First-principles data

compound, space group, system, method, result
cassiterite (SnO₂), -, "pair made of In on the Sn site and N on the O site, q = +4, point group C1", HSE06 at r²SCAN's lattice, average distance between the defect N atom and 2 neighboring O atoms 1.250 Å
cubic Y₂O₃, Ia3̄, "pair made of Al on the Y site and N on the O site, q = +3, point group C1", HSE06 at r²SCAN's lattice, average distance between the defect N atom and 2 neighboring O atoms 1.467 Å; average distance between the defect Al atom and 3 neighboring O atoms 1.775 Å